Calculated properties

formula, symmetry, case, method, remark, result, experiment
Fe4CoGa5, P4/mmm, -, DFT (PBEsol), doubtful, MCA energy (positive for easy-axis anisotropy) -0.006 meV per atom, -
Co2NiPd3, P3m1, -, DFT (PBEsol), doubtful, MCA energy (positive for easy-axis anisotropy) 0.178 meV per atom; uniaxial magnetocrystalline anisotropy constant Ku (positive for easy axis) 2.236 MJ/m³, -
VMnIrCo, Pmmm, -, DFT-LDA, doubtful, MCA energy (positive for easy-axis anisotropy) -0.086 meV per atom; uniaxial magnetocrystalline anisotropy constant Ku (positive for easy axis) -1.193 MJ/m³, -
TiTaFeCo, F-43m, "-3% biaxial strain parallel to (001), zero out-of-plane strain", DFT-LDA, doubtful, "MCA energy (positive for easy-axis anisotropy) -0.008 meV per atom; uniaxial magnetocrystalline anisotropy constant Ku (positive for easy axis) -0.106 MJ/m³; orbital moment of the most magnetic element 0.017 μB; strain energy per atom 35.66 meV per atom; average in-plane normal stress (+ tensile, − compressive) -15.72 GPa", -
Co3Pt, I4/mmm, -, DFT (PBEsol), doubtful, MCA energy (positive for easy-axis anisotropy) -0.163 meV per atom; uniaxial magnetocrystalline anisotropy constant Ku (positive for easy axis) -2.236 MJ/m³, "Co3Pt (hexagonal, P63/mmc): magnetic anisotropy constant 2 MJ/m³"
MnAu5Ag2, I4/mmm, -, DFT (PBEsol), doubtful, MCA energy (positive for easy-axis anisotropy) -0.126 meV per atom; uniaxial magnetocrystalline anisotropy constant Ku (positive for easy axis) -1.224 MJ/m³, -
CrAu2, I4/mmm, "under uniaxial strain of +2.4% in the [001] direction, other dimensions fixed", DFT-LDA, doubtful, MCA energy (positive for easy-axis anisotropy) 0.009 meV per atom; uniaxial magnetocrystalline anisotropy constant Ku (positive for easy axis) 0.089 MJ/m³, -
CuFeBi, P4/nmm, uniaxial [001] strain of -0.8%, DFT (PBEsol), "doubtful: differences from other cells or methods may come from unequal k-meshes, smearings or other settings", MCA energy (positive for easy-axis anisotropy) -0.234 meV per atom; uniaxial magnetocrystalline anisotropy constant Ku (positive for easy axis) -2.241 MJ/m³, -
CoCu3, Cmmm, on the lattice of CoPt3, DFT (PBEsol), doubtful, MCA energy (positive for easy-axis anisotropy) 0.005 meV per atom; uniaxial magnetocrystalline anisotropy constant Ku (positive for easy axis) 0.059 MJ/m³, -
Ta4TiCrFe2, P4/mmm, -, DFT (PBEsol), doubtful, MCA energy (positive for easy-axis anisotropy) -0.041 meV per atom; uniaxial magnetocrystalline anisotropy constant Ku (positive for easy axis) -0.453 MJ/m³, -
HfFe6Ir, P4/mmm, -, DFT (PBEsol), doubtful, MCA energy (positive for easy-axis anisotropy) -0.118 meV per atom; uniaxial magnetocrystalline anisotropy constant Ku (positive for easy axis) -1.510 MJ/m³, -
MnAuLi, I4mm, on the lattice of MnAuAg, DFT (PBEsol), doubtful, MCA energy (positive for easy-axis anisotropy) -0.021 meV per atom, -
CoPt4, I4/mmm, biaxially strained by -0.8% in the (001) plane, DFT (PBEsol), doubtful, MCA energy (positive for easy-axis anisotropy) 0.376 meV per atom; uniaxial magnetocrystalline anisotropy constant Ku (positive for easy axis) 4.279 MJ/m³; strain energy per atom 2.077 meV per atom, -
Pt3PdCo4, P4mm, -, DFT (PBEsol), doubtful, MCA energy (positive for easy-axis anisotropy) 0.315 meV per atom; uniaxial magnetocrystalline anisotropy constant Ku (positive for easy axis) 3.939 MJ/m³, -
FePtPdCu, I-4m2, -, DFT (PBEsol), doubtful, MCA energy (positive for easy-axis anisotropy) -0.078 meV per atom, -
Ca2Co3Ag, R-3m, -, DFT (PBEsol), doubtful, MCA energy (positive for easy-axis anisotropy) 0.064 meV per atom, -
LiMnBi, P4/nmm, on the lattice of LiMnSb, DFT (PBEsol), doubtful, MCA energy (positive for easy-axis anisotropy) 0.227 meV per atom; uniaxial magnetocrystalline anisotropy constant Ku (positive for easy axis) 1.746 MJ/m³, -
MnPt6In, P4/mmm, -, DFT (PBEsol), doubtful, MCA energy (positive for easy-axis anisotropy) -0.029 meV per atom; uniaxial magnetocrystalline anisotropy constant Ku (positive for easy axis) -0.310 MJ/m³, -
Mn2FeNi3, P4/mmm, -, DFT-LDA, doubtful, MCA energy (positive for easy-axis anisotropy) 0.029 meV per atom; uniaxial magnetocrystalline anisotropy constant Ku (positive for easy axis) 0.456 MJ/m³; orbital moment of the most magnetic element 0.044 μB, -
Co4PtFe, Pmm2, -, DFT-LDA, doubtful, MCA energy (positive for easy-axis anisotropy) 0.030 meV per atom; uniaxial magnetocrystalline anisotropy constant Ku (positive for easy axis) 0.436 MJ/m³, -
MnPt2Al, Cmmm, -, rVV10, not the ground state; doubtful, MCA energy (positive for easy-axis anisotropy) -0.170 meV per atom; uniaxial magnetocrystalline anisotropy constant Ku (positive for easy axis) -1.805 MJ/m³, -
Fe3GaSn2, P6/mmm, -, WC, "not the ground state; doubtful: the k-mesh, or the interpolation on it, may be too coarse", MCA energy (positive for easy-axis anisotropy) 0.122 meV per atom; uniaxial magnetocrystalline anisotropy constant Ku (positive for easy axis) 1.197 MJ/m³, -
CoPd2PtNi4, P4/mmm, -, DFT (PBEsol), doubtful, MCA energy (positive for easy-axis anisotropy) 0.016 meV per atom; uniaxial magnetocrystalline anisotropy constant Ku (positive for easy axis) 0.206 MJ/m³, -
PdNi2, P-3m1, "+1.5% biaxial strain parallel to (0001), zero out-of-plane strain", DFT (PBEsol), doubtful, MCA energy (positive for easy-axis anisotropy) 0.109 meV per atom; uniaxial magnetocrystalline anisotropy constant Ku (positive for easy axis) 1.411 MJ/m³, -
Co2Pd2Pt, I4mm, -, DFT (PBEsol), doubtful, MCA energy (positive for easy-axis anisotropy) 0.103 meV per atom; uniaxial magnetocrystalline anisotropy constant Ku (positive for easy axis) 1.262 MJ/m³, -
L10 FePt, P4/mmm, at 4 GPa, DFT (PBEsol), "doubtful: differences from other cells or methods may come from unequal k-meshes, smearings or other settings", MCA energy (positive for easy-axis anisotropy) 1.536 meV per atom; uniaxial magnetocrystalline anisotropy constant Ku (positive for easy axis) 18.68 MJ/m³, "FePt (face-centered tetragonal, P4/mmm) at ambient pressure: magnetic anisotropy constant 7 MJ/m³"
HfFe4Zr, F-43m, -, DFT-LDA, doubtful, MCA energy (positive for easy-axis anisotropy) 0.000 meV per atom; uniaxial magnetocrystalline anisotropy constant Ku (positive for easy axis) 0.000 MJ/m³; orbital moment of the most magnetic element 0.060 μB, -
NbFe6Ir, P4/mmm, -, WC, doubtful, MCA energy (positive for easy-axis anisotropy) -0.285 meV per atom; uniaxial magnetocrystalline anisotropy constant Ku (positive for easy axis) -3.726 MJ/m³, -
NbCo4Pt, F-43m, biaxially strained by +3% in the (001) plane, DFT (PBEsol), doubtful, MCA energy (positive for easy-axis anisotropy) 0.108 meV per atom; uniaxial magnetocrystalline anisotropy constant Ku (positive for easy axis) 1.395 MJ/m³, -
Co2Ir4GaAl, P4/mmm, -, DFT (PBEsol), doubtful, MCA energy (positive for easy-axis anisotropy) 0.052 meV per atom; uniaxial magnetocrystalline anisotropy constant Ku (positive for easy axis) 0.634 MJ/m³, -
MnTeS2, R-3m, "+2% biaxial strain parallel to (0001), zero out-of-plane strain", DFT-LDA, doubtful, MCA energy (positive for easy-axis anisotropy) -0.172 meV per atom, -
MnCoIn, I4mm, -, DFT (PBEsol), doubtful, MCA energy (positive for easy-axis anisotropy) 0.047 meV per atom; uniaxial magnetocrystalline anisotropy constant Ku (positive for easy axis) 0.524 MJ/m³, -